HSE06 predicts that Co4MnO8 (P2_1/c) has a HSE06 Young's modulus of 432 GPa, a shear modulus (HSE06) of 175 GPa and a bulk modulus (K) of 275 GPa.
HSE06 gives Al2O6W (P4_2/mnm) a HSE06 Young's modulus of 364 GPa, a shear modulus of 145.9 GPa and a K_HSE06 of 241 GPa.
HSE06 gives BC2KO6 (I-42d) a HSE06 Young's modulus of 41 GPa, a shear modulus of 16 GPa, a bulk modulus (K) of 36 GPa, a minimum single-crystal shear modulus G_min of 4.5 GPa and a proportion of the volume reduction under hydrostatic pressure taken up along the direction of lowest linear compressibility of -20.1 %.
HSE06 gives Cr6Lu2N9Sc (R-3) a HSE06 Young's modulus of 445 GPa, a shear modulus of 186.4 GPa and a K_HSE06 of 241 GPa.
HSE06 gives Be3(BO3)(CO3)(OH) (P2_1) a HSE06 Young's modulus of 113 GPa, a shear modulus (HSE06) of 45 GPa, a K_HSE06 of 76 GPa and a specific modulus of 59.1 GPa cm³/g.
HSE06 gives MgBe3SiB3P3O18 (P-6c2) a HSE06 Young's modulus of 264 GPa, a shear modulus (HSE06) of 104 GPa, a K_HSE06 of 189 GPa and a specific modulus of 93.5 GPa cm³/g.
HSE06 predicts that BiTaO4 (Pnna) has a HSE06 Young's modulus of 128 GPa, a shear modulus (HSE06) of 50 GPa, a K_HSE06 of 102 GPa and a Z_ac of 39.0 MRayl.
HSE06 gives La3AcAl4O12 (I4/mmm) a HSE06 Young's modulus of 342 GPa, a shear modulus (HSE06) of 140 GPa and a bulk modulus (K) of 207 GPa.
HSE06 gives Ni3CoO4 (Cmmm) a HSE06 Young's modulus of 258 GPa, a shear modulus (HSE06) of 100 GPa and a bulk modulus (K) of 207 GPa.
HSE06 gives B3P3N8 (C2) a HSE06 Young's modulus of 592 GPa, a shear modulus of 244.8 GPa and a bulk modulus (K) of 338 GPa.
HSE06 gives MoO4Si (C2/m) a HSE06 Young's modulus of 432 GPa, a shear modulus (HSE06) of 170 GPa and a bulk modulus (K) of 308 GPa.
HSE06 predicts that MgBe3TiB3P3O18 (P-6c2) has a HSE06 Young's modulus of 255 GPa, a shear modulus (HSE06) of 100 GPa, a K_HSE06 of 192 GPa and a specific modulus of 90.5 GPa cm³/g.